Calculated properties

We ran dielectric-dependent PBE0 on the 4H-SiC/amorphous B0.8Y0.2O1.5 interface (remark: a learned potential made the glass) and found that its theoretical insulator gap is 8.434 eV.
When the 1L MoS2/amorphous Al0.7Hf0.3O1.2N0.3 interface is calculated with dielectric-dependent PBE0 (remark: a learned potential made the glass; this method failed its lab check), the theoretical insulator gap is 5.365 eV.
We ran dielectric-dependent PBE0 on the 4H-SiC/amorphous Dy0.6Er0.4O1.5 interface (remark: a learned potential made the glass; 4f levels left out) and found that its theoretical insulator gap is 5.582 eV.
When the 1L WSe2/amorphous Al0.7Si0.3O1.2N0.3 interface is calculated with dielectric-dependent PBE0 (remark: a learned potential made the glass; this method failed its lab check), the theoretical insulator gap is 6.467 eV.
When the GaN/amorphous Hf0.8Mg0.2O1.8 interface is calculated with dielectric-dependent PBE0 (remark: a learned potential made the glass), the theoretical insulator gap is 6.188 eV.
We ran dielectric-dependent PBE0 on the 4H-SiC/amorphous Ta0.6Pr0.4O2.1 interface (remark: a learned potential made the glass; 4f levels left out) and found that its theoretical insulator gap is 5.863 eV.
We ran dielectric-dependent PBE0 on the 4H-SiC/amorphous Nb0.9Nd0.1O2.4 interface (remark: a learned potential made the glass; 4f levels left out) and found that its theoretical insulator gap is 5.385 eV.
When the GaN/amorphous Y0.8Si0.2O1.37N0.15 interface is calculated with dielectric-dependent PBE0 (remark: a learned potential made the glass), the theoretical insulator gap is 5.243 eV.
When amorphous Si0.6Hf0.4O1.22N0.52 on 4H-SiC is calculated with dielectric-dependent PBE0 (remark: a learned potential made the glass), the theoretical insulator gap is 5.846 eV.
When the InGaSb2/amorphous ZrO1.45N0.36 interface is calculated with dielectric-dependent PBE0 (remark: a learned potential made the glass; this method failed its lab check), the theoretical insulator gap is 4.139 eV.
When the InAlAs2/amorphous GeO2 interface is calculated with dielectric-dependent PBE0 (remark: a learned potential made the glass; this method failed its lab check), the theoretical insulator gap is 6.645 eV.
When the GaN/amorphous Hf0.8Sr0.2O1.1N0.47 interface is calculated with dielectric-dependent PBE0 (remark: a learned potential made the glass), the theoretical insulator gap is 4.407 eV.
When amorphous Al0.5Ti0.5O1.27N0.32 on GaN is calculated with dielectric-dependent PBE0 (remark: a learned potential made the glass), the theoretical insulator gap is 4.297 eV.
When the Ga2AsSb/amorphous Nb0.8Y0.2O2.3 interface is calculated with dielectric-dependent PBE0 (remark: a learned potential made the glass; this method failed its lab check), the theoretical insulator gap is 5.303 eV.
We ran dielectric-dependent PBE0 on the GaN/amorphous In0.6Ti0.4O1.7 interface (remark: a learned potential made the glass) and found that its theoretical insulator gap is 4.086 eV.
We ran dielectric-dependent PBE0 on the 4H-SiC/amorphous Zr0.7Tm0.3O1.85 interface (remark: a learned potential made the glass; 4f levels left out) and found that its theoretical insulator gap is 5.722 eV.
When the GaP/amorphous Hf0.9Ga0.1O1.42N0.35 interface is calculated with dielectric-dependent PBE0 (remark: a learned potential made the glass; this method failed its lab check), the theoretical insulator gap is 4.746 eV.
We ran dielectric-dependent PBE0 on the 4H-SiC/amorphous Ge0.9Be0.1O1.9 interface (remark: a learned potential made the glass) and found that its theoretical insulator gap is 6.750 eV.
We ran dielectric-dependent PBE0 on the InGaSb2/amorphous Sc0.6Mg0.4O1.3 interface (remark: a learned potential made the glass; this method failed its lab check) and found that its theoretical insulator gap is 6.053 eV.
When amorphous Si0.8Hf0.2O1.22N0.52 on GaN is calculated with dielectric-dependent PBE0 (remark: a learned potential made the glass), the theoretical insulator gap is 6.376 eV.
We ran dielectric-dependent PBE0 on the 4H-SiC/amorphous Al0.5Mg0.5O0.91N0.23 interface (remark: a learned potential made the glass) and found that its theoretical insulator gap is 5.022 eV.
We ran dielectric-dependent PBE0 on the InAs/amorphous Al0.6Si0.4O1.7 interface (remark: a learned potential made the glass; this method failed its lab check) and found that its theoretical insulator gap is 8.140 eV.
We ran dielectric-dependent PBE0 on the SiGe3/amorphous Al0.6Hf0.4O1.24N0.31 interface (remark: a learned potential made the glass; this method failed its lab check) and found that its theoretical insulator gap is 5.504 eV.
When the 4H-SiC/amorphous Sn0.6Si0.4O2 interface is calculated with dielectric-dependent PBE0 (remark: a learned potential made the glass), the theoretical insulator gap is 4.785 eV.
When the InP/amorphous Be0.6Nd0.4O1.2 interface is calculated with dielectric-dependent PBE0 (remark: a learned potential made the glass; this method failed its lab check; 4f levels left out), the theoretical insulator gap is 6.015 eV.
When the GaN/amorphous Mg0.7Hf0.3O1.3 interface is calculated with dielectric-dependent PBE0 (remark: a learned potential made the glass), the theoretical insulator gap is 5.996 eV.
When the GaN/amorphous Si0.6Hf0.4O1.45N0.36 interface is calculated with dielectric-dependent PBE0 (remark: a learned potential made the glass), the theoretical insulator gap is 6.304 eV.
When the GaAs/amorphous Si2Ta2O9 interface is calculated with dielectric-dependent PBE0 (remark: a learned potential made the glass; this method failed its lab check), the theoretical insulator gap is 6.757 eV.
We ran dielectric-dependent PBE0 on the 4H-SiC/amorphous Ge2Nd2O7 interface (remark: a learned potential made the glass; 4f levels left out) and found that its theoretical insulator gap is 5.441 eV.
When the Si/amorphous Hf0.8B0.2O1.9 interface is calculated with dielectric-dependent PBE0 (remark: a learned potential made the glass; this method failed its lab check), the theoretical insulator gap is 6.320 eV.
When the GaN/amorphous AlLaO3 interface is calculated with dielectric-dependent PBE0 (remark: a learned potential made the glass), the theoretical insulator gap is 6.150 eV.
We ran dielectric-dependent PBE0 on the SiGe/amorphous Mg0.6Hf0.4O0.85N0.37 interface (remark: a learned potential made the glass; this method failed its lab check) and found that its theoretical insulator gap is 4.319 eV.